DFT results

compound	space group	case	theory	remark	e²Qq/h (¹⁴N) [MHz]	local spin population from Voronoi analysis [electrons]
w-aluminium nitride	-	Au dopant on an Al site (Au_Al), charge 0, spin 1, about C1 symmetry, nucleus: N with 3 Al at 1.86 to 1.89 Å and 1 Au at 2.18 Å, 2.18 Å from the atom with the most spin	r2SCAN on HSE06 geometries	-	4.02	0.389
beta-trisilicon tetranitride	-	Hg dopant on a Si site (Hg_Si), charge -3, spin 1/2, about Cs symmetry, nucleus: N with 3 Si at 1.74 to 1.79 Å, 2.61 Å from the atom with the most spin	r2SCAN on HSE06 geometries	this charge is never the stable one	-2.02	0.089
h-BN	P63/mmc	Al on B's site next to B on N's site, at the measured lattice, charge -1, spin 1/2, about Cs symmetry, nucleus: N with 3 B at 1.42 to 1.53 Å, 2.62 Å from the atom with the most spin, mean of 2 alike	r2SCAN on HSE06 geometries	-	-0.78	0.025
sinoite (disilicon dinitride oxide)	-	Sc dopant on a Si site (Sc_Si), charge 0, spin 1/2, about C1 symmetry, nucleus: N with 2 Si at 1.75 Å and 1 Sc at 2.19 Å, with the most spin	r2SCAN on HSE06 geometries	-	4.41	0.724